Compound  Symmetry  Case  Theory  Remark  Surface energy [J m⁻²]
AlSc₂Y₃N₆  C2/m  (010) facet, 9.8 Å thick film  HISS  doubtful: it includes the strain energy of another functional's geometry  2.38
BiLi₉Sb₂  Immm  (001) facet, 6.9 Å thick film  HISS+SOC  doubtful: it includes the strain energy of another functional's geometry  0.59
FeV₂  P3̄m1  (112̄0) facet, 8.1 Å thick film  BEEF-vdW  doubtful: it includes the strain energy of another functional's geometry  2.85
GaPtBa  P2₁3  (001) facet, 13.6 Å thick film  DFT (PBEsol)  -  0.84
AgTl2CrCl6  C2/m  (010) surface, 6.9 Å film  r2SCAN meta-GGA  doubtful: it includes the strain energy of another functional's geometry  0.23
SmZn2Al2  I4/mmm  (100) surface, 6.2 Å film  DFT (PBEsol)  not the ground state  1.29
AlIn₂PAs₂  I4̄m2  (100) facet, 8.3 Å thick film  DFT (PBEsol)  -  0.67
SnZnCoRh  F4̄3m  (110) facet, 8.6 Å thick film  SevenNet-0 (machine-learned potential)  -  1.18